First-principles data

When RaSrCaFeS6 [F-43m] is calculated with DFT-PBEsol, the electronic DOS in a window of about ±0.2 eV centered on the Fermi energy is 0.727 states/eV per atom, the degree of spin polarisation around EF is -39.75 % and the maximum spin magnetic moment on a single atom is 1.958 μ_B.

We ran DFT-PBEsol on RuNiCu [Imm2] (+1.6% uniaxial strain along [010]) and found that its electronic DOS in a window of about ±0.2 eV centered on the Fermi energy is 1.543 states/eV per atom, its avg. Fermi velocity vF is 2.050 10⁵ m/s, its energy relative to the unstrained structure is 1.121 meV atom⁻¹ and its uniaxial stress σ (positive in tension) is 1.896 GPa.